DFT results

baddeleyite (ZrO2), nearest-neighbor Cl_O–Nb_Zr pair, charge +1, spin 1/2, on the O site with 3 Zr at a mean 2.09 Å, about C1 symmetry, nucleus: Zr with 7 O at 2.04 to 2.26 Å, 3.35 Å from the atom with the most spin
functional: PBEsol on HSE06 geometries
remark: hardly checked against measurements for such a metal; the isotropic part is numerically unsure by about 3 MHz; the isotropic part lacks core polarization
isotropic ⁹¹Zr hyperfine coupling a: -12.9 MHz